Calculated properties

glassy 39.9Y2O3-55.1SiO2-5.1Al2O3 (mol%) by r2SCAN (remark: a learned potential made the glass) → low-frequency dielectric constant 11.5
glassy 48.9MgO-44.7SiO2-6.4La2O3 (mol%) by r2SCAN (remark: a learned potential made the glass) → per-atom formation energy -3.054 eV/atom
amorphous As31Ge25Se44 by r2SCAN with HSE06's shift (remark: a learned potential made the glass) → refractive index n at λ = 1550 nm 3.034
glassy 27.6La2O3-50.7HfO2-21.6Al2O3 (mol%) by r2SCAN with HSE06's shift (remark: a learned potential made the glass) → computed Tauc band gap 5.60 eV, refractive index n at λ = 633 nm 1.969
glassy Ge9As5Sb5Se81 by r2SCAN (remark: a learned potential made the glass) → low-frequency dielectric constant 9.74
amorphous Ge15S77Te8 by r2SCAN (remark: a learned potential made the glass) → low-frequency dielectric constant 6.29
amorphous In65Hf24Zr11 oxide by r2SCAN+rVV10 (remark: a learned potential made the glass) → density 7.328 g cm⁻³, modulus of elasticity 115 GPa, average coordination number of the cations 5.84, average bond length 2.141 Å, energy of formation ΔE_f -2.51 eV/atom
glassy B25C43H32 (mass density 2.374 g cm⁻³) by r2SCAN+rVV10 (remark: a learned potential made the glass) → modulus of elasticity 311 GPa, mean number of nearest neighbours 4.04, average bond length 1.577 Å, energy of formation ΔE_f 0.287 eV/atom, P 21 GPa